DFT results

Q: What does r2SCAN+rVV10 give for a surface In atom (bonded to 4 O, and to C of the adsorbate; 1.4 Å below the adsorbate-free surface's top heavy atom) beside reacted CO (turned into CHO2 (with OH from the slab, on In and Zn)) on amorphous InGaZnO4 surface with OH at an areal density of 6.9 nm⁻² (at a coverage of 0.86/nm²) (remark: one small patch, and a learned potential made the glass; the surface is metastable, as it has a lower form; other products may be lower)?
A: The minimum bond distance r_min(In–O) is 2.07 Å, the distance from In to its farthest bonded O neighbor is 2.18 Å and the substrate–adsorbate bond distance d(In–C) is 2.24 Å.